DFT results

| Crystal | Case | Functional | Remark | Result |
|---|---|---|---|---|
| hydroxylated TiO$_{2}$ (anatase) (001), 4.7 terminal OH/nm^2 | reaction O-H* + MgCp2 → O-Mg(C5H5)* + CpH (first ligand exchange), 1.28 nm² cell | rev-vdW-DF2//r2SCAN+rVV10 | r2SCAN+rVV10 missed its lab check on barriers; a structure isn't fully relaxed; charge probably enters the slab's conduction band, so it's sensitive to the k-mesh and method | activation barrier relative to the adsorbed state 0.34 eV |
| low-cristobalite SiO$_{2}$(101) carrying 4.9 single silanol (≡Si–OH) sites per nm² | etch step (*O)3SiF + H2O(g) → (*O)2SiF(OH) + *OH (H2O breaking the Si-O back bond; biaxially strained by -4%), 1.50 nm² cell | HSE06-D3(BJ)//r2SCAN+rVV10 with a ωB97M-V cluster correction | r2SCAN+rVV10 missed its lab check on barriers | activation barrier relative to the adsorbed reactants 1.94 eV; E(TS) − E(separated reactants) 1.28 eV; energy barrier for the reverse reaction 1.55 eV |
| H/Si(100)-(2×1) with one H at each end of every dimer | reaction Si-H* + Si(NMe2)4 → Si-Si(NMe2)3* + HNMe2 (ligand exchange on a hydrogen-ended surface), 1.18 nm² cell | rev-vdW-DF2//r2SCAN+rVV10 | not checked against measurements; a higher saddle may lie on the way; the saddle covers only part of the step | energy barrier relative to the adsorbed reactants 1.69 eV; ΔE‡ relative to separated reactants 1.07 eV; reverse barrier height measured from the adsorbed product state 1.48 eV; overall kinetic barrier (largest E$_{later}$ − E$_{earlier}$ over all pairs of states, counting desorption) 1.69 eV |
| H-covered Ge(111) with one adatom bound to each topmost Ge | etch step (*Ge)3GeH + NF2(g) → (*Ge)3Ge• + NHF2(g) (NF2• taking H), 1.25 nm² cell | r2SCAN+rVV10 | this method missed its lab check on barriers; semilocal DFT tends to lower or remove radicals' barriers | activation barrier relative to the adsorbed reactants 0.23 eV; E(TS) − E(separated reactants) 0.11 eV; activation energy of the reverse reaction starting from the adsorbed products 0.43 eV; overall barrier height (greatest energy of any state above any preceding one, desorption steps included) 0.25 eV |
| amorphous Si$_{3}$N$_{4}$ surface terminated with 4.3 NH$_{2}$ and 4.3 NH per nm² | etch step (*N)2(*NH)Si(NH2) + HF(g) + H2O(g) → (*N)2(*NH)SiF + H2O(g) + NH3(g) (HF replacing NH2, with H2O as the proton's relay), at the Si that starts bonded to N at 1.71, N at 1.71, N at 1.81 and N at 1.85 Å, whose 1.71 Å bond breaks, 1.16 nm² cell | r2SCAN+rVV10 | this method missed its lab check on barriers; a higher saddle may lie on the way; its edge-sharing tetrahedra may be unusually reactive; one patch of a glass that a learned potential made; one site of one small amorphous model; the saddle covers only part of the step; the surface is metastable, as it has a lower form | activation barrier relative to the adsorbed reactants 1.13 eV; E(TS) − E(separated reactants) -0.61 eV; activation energy of the reverse reaction starting from the adsorbed products 1.42 eV |
| InN (11$\bar{2}$0) surface, otherwise clean | reaction OH* → O* + H* (decomposition of an adsorbed fragment; the group's H moves to a surface N atom that is three or more bonds from its site, and its O atom bonds to a surface In atom that is two bonds from its site) at two bonded surface atoms (In-OH and N-H), 1.40 nm² cell | rev-vdW-DF2//r2SCAN+rVV10 | r2SCAN+rVV10 missed its lab check on barriers; the reference surface relaxed to a lower form | E$_{act}$ 0.71 eV; activation energy for the back reaction 0.22 eV |
| bare HfO$_{2}$($\bar{1}$11) (monoclinic) | reaction AlMe2Cl → AlMeCl* + Me* (dissociative adsorption), 1.31 nm² cell | rev-vdW-DF2//r2SCAN+rVV10 | r2SCAN+rVV10 missed its lab check on barriers; a higher saddle may lie on the way; other bonds change too | energy barrier relative to the adsorbed reactants 0.70 eV; ΔE‡ relative to separated reactants -1.88 eV; backward energy barrier 0.10 eV |
| La$_{2}$Si$_{2}$O$_{7}$ (amorphous) | reaction Si-O + H2 → Si-H + H-O of one molecule with one Si-O bond, at one 1.61 Å bond picked as typical, with the attacked Si bonded to 4 O, and the leaving O to 1 Si and 2 La at angles of 100° and 143° to the bond | r2SCAN on r2SCAN+rVV10 geometries | barely checked against measurements; a learned potential made the glass; probably about 0.2 eV too low, to judge by coupled cluster on molecules; the search is unsure in glasses with a metal; includes the molecule's move from another atom, where it may react more easily; the attacked bond doesn't fully break | E$_{a}$ (from the molecule's lowest state next to the bond) 1.74 eV |